Simulation summary

Compound, Space group, Case, Method, Result
CaCuAs, "P-62m, No. 189", "(10-10) surface plane, 17.5 Å thick film", HSE06, E_vac − E_CBM 2.27 eV
Tb2Co2I, "P63/mmc, No. 194", -, GGA-PBEsol, a-axis length 3.879 Å; c 16.61 Å